Calculated properties

According to DFT (r2SCAN), SrCa8Mg4 (I4/mmm) has an electronic density of states at the Fermi level N(EF) of 0.86 per eV per atom.
According to DFT (r2SCAN), Ca₃PtGa₃ (C2/m) has an electronic density of states at the Fermi level N(EF) of 0.62 per eV per atom.
According to DFT (r2SCAN), Nb₃Fe₈Rh (P3m1) has an electronic density of states at the Fermi level N(EF) of 1.04 per eV per atom.
At the DFT (r2SCAN) level, NbCuGe (Pnma) shows an electronic density of states at the Fermi level N(EF) of 0.095 per eV per atom.